DFT results

r2SCAN+rVV10 run on methyl-functionalized amorphous SiO2 (model of SiOCH) with 2.8 Si-CH3/nm² and 1.4 OH/nm², reaction [C4H10O3Si]H* + RuO4 → [C4H10O3Si]ORuO2(OH)* at a full inhibitor layer of butyltrihydroxysilane (bound by Si(nBu)(OH)3 → SiC4H11O3* + H*; 2.8 per nm²), simulation cell cross-section 1.45 nm² (remark: an unconfirmed saddle; one patch of a glass that a learned potential made; the slab may have a lower form) finished: r‡(H–O) for the reacting atoms = 1.16 Å, r‡(C–O) for the reacting atoms = 2.51 Å, r‡(C–H) for the reacting atoms = 1.43 Å